DFT results

PBEsol gives KDyTe2 (R-3m, No. 166) a density of states within about 0.2 eV of the Fermi energy of 1.670 states/eV per atom, a mean magnitude of the group velocity on the Fermi surface of 0.544 10⁵ m/s, an electron spin polarization in an energy window around EF of -92.07 %, a modulus of rigidity (Hill average) of 15.60 GPa, a Young's modulus (Voigt–Reuss–Hill average) of 39.55 GPa and a C11 of 50.41 GPa.

OFR2 gives Ba2Pt2Pd2As3 (I-4m2, No. 119) (in the unit cell of Ba2Pt2Pd2P3) (remark: doubtful) a density of states within about 0.2 eV of the Fermi energy of 0.401 states/eV per atom.